Computed values

When an In atom (bonded to 5 O; 4.00 Å from the defect) at an O vacancy holding two H (charge 0; as two H on metals; the missing O was bonded to 1 In and 2 Ga; nearest metals Ga at 2.0 Å, Ga at 2.0 Å, In at 2.4 Å, Zn at 2.9 Å and Zn at 3.0 Å) in InGaZnO4 in the amorphous phase is calculated with HSE06 on r²SCAN geometries (remark: such values missed their lab check, which had only other elements; a learned potential made the glass; the sign means little, as η is near 1), the quadrupole coupling constant C_Q of ¹¹⁵In is -194 MHz.